First-principles data

compound  space group  method  ΔE_f [eV/atom]
Ce3Fe2O9  P4/mmm  r²SCAN  -2.94
Sm2O2Se  P-3m1  r²SCAN  -3.37
YSbF8  P2/m  GGA-PBE  -2.96
CsI·2H2O  P4mm  r²SCAN+rVV10  -1.22
LaMn2AsF4  Pmmm  r²SCAN+U  -2.53
SrBe2P2  I4/mmm  LAK  -0.77
Tl5Lu3Y2O10  C2/m  HSE06+D3  -2.46
trirutile CoTa2O6  -  r²SCAN+U  -2.81